Computed values

Q: What does HSE06 on r²SCAN geometries give for an O atom (bonded to 3 Ga; 3.69 Å from the defect) at interstitial H (charge -1; as a hydroxyl; nearest metals Ga at 2.5 Å, Ga at 2.5 Å, Ga at 2.6 Å, Ga at 2.6 Å and Ga at 3.0 Å) in amorphous oxide of In and Ga in the atomic ratio 1:5 (remark: such values missed their lab check; a learned potential made the glass; metals trap two of the electrons, and in HSE06 such forms are almost never as stable as charge +1)?
A: The electric quadrupole coupling constant C_Q of the O-17 nucleus is 6.13 MHz.

Q: What does LAK on r²SCAN geometries give for an O atom (bonded to 1 In and 2 Ga; 2.61 Å from the defect) at an O vacancy holding one H (charge -1; as H on metal; the missing O was bonded to 1 In and 2 Ga; nearest metals In at 1.8 Å, Ga at 1.8 Å, Ga at 2.4 Å, Ga at 3.2 Å and Ga at 3.3 Å) in amorphous InGaZnO_x (In/Ga/Zn molar ratio 1/4/1) (remark: such values missed their lab check; a learned potential made the glass; metals trap two of the electrons, and in HSE06 such forms are almost never as stable as charge +1)?
A: The electric quadrupole coupling constant C_Q of the O-17 nucleus is 4.64 MHz.

Q: What does LAK on r²SCAN geometries give for an O atom (bonded to 3 Ga; 3.32 Å from the defect) at an O vacancy (charge 0; the missing O was bonded to 1 Ga and 3 Zn; nearest metals Zn at 1.7 Å, Zn at 1.8 Å, Zn at 1.9 Å, Ga at 3.0 Å and Zn at 3.2 Å) in amorphous oxide of Ga and Zn in the atomic ratio 1:2 (remark: such values missed their lab check; a learned potential made the glass; includes a lasting rearrangement of the glass)?
A: The electric quadrupole coupling constant C_Q of the O-17 nucleus is 5.49 MHz.

Q: What does LAK on r²SCAN geometries give for an O atom (bonded to 3 Ga and 1 Zn; to 3 Ga without the defect; 2.14 Å from the defect) at an O vacancy (charge +2; the missing O was bonded to 2 Ga and 1 Zn; nearest metals Ga at 1.9 Å, Ga at 2.2 Å, Zn at 2.5 Å, Ga at 3.4 Å and Ga at 3.5 Å) in amorphous oxide of Ga and Zn in the atomic ratio 2:1 (remark: such values missed their lab check; a learned potential made the glass)?
A: The electric quadrupole coupling constant C_Q of the O-17 nucleus is 2.29 MHz.

Q: What does r²SCAN with semicore states give for an O atom (bonded to 1 In and 2 Ga at 1.87 to 2.07 Å) in amorphous InGaZnO_x (In/Ga/Zn molar ratio 3/2/1) (defect-free, melt-quenched sample 3) (remark: such values missed their lab check; a learned potential made the glass; the sign means little, as η is near 1)?
A: The electric quadrupole coupling constant C_Q of the O-17 nucleus is -4.79 MHz.

Q: What does LAK on r²SCAN geometries give for an O atom (bonded to 3 In and 1 Zn; 3.17 Å from the defect) at interstitial H (charge -1; as H on metal; nearest metals In at 1.9 Å, In at 1.9 Å, In at 2.5 Å, In at 3.1 Å and In at 3.4 Å) in amorphous In-Zn oxide (In:Zn = 2:1) (remark: such values missed their lab check; a learned potential made the glass; the structure isn't a minimum in HSE06; usually not the lowest form at this charge; includes a lasting rearrangement of the glass; the sign means little, as η is near 1)?
A: The electric quadrupole coupling constant C_Q of the O-17 nucleus is 2.96 MHz.

Task: estimate the HSE06 on r²SCAN geometries result for an O atom (bonded to 4 Zn; 3.68 Å from the defect) at interstitial H (charge -1; as a hydroxyl; nearest metals Zn at 2.3 Å, Zn at 2.3 Å, Zn at 2.4 Å, Zn at 2.4 Å and Zn at 2.5 Å) in amorphous oxide of Ga and Zn in the atomic ratio 1:5 (remark: such values missed their lab check; a learned potential made the glass; it may ionize in a larger cell; metals trap two of the electrons, and in HSE06 such forms are almost never as stable as charge +1; includes a lasting rearrangement of the glass; the sign means little, as η is near 1).
Answer: electric quadrupole coupling constant C_Q of the O-17 nucleus 1.86 MHz

Task: estimate the r2SCAN result for an O atom (bonded to 2 Ga and 1 Zn; 2.76 Å from the defect) at an O vacancy holding one H (charge -1; as H on metal; the missing O was bonded to 1 Ga and 3 Zn; nearest metals Zn at 1.7 Å, Ga at 1.7 Å, Zn at 1.8 Å, Zn at 2.1 Å and Zn at 3.7 Å) in amorphous oxide of Ga and Zn in the atomic ratio 1:1 (remark: such values missed their lab check; a learned potential made the glass; it may ionize in a larger cell; metals trap two of the electrons).
Answer: electric quadrupole coupling constant C_Q of the O-17 nucleus 5.27 MHz and asymmetry parameter η of the electric field gradient tensor 0.78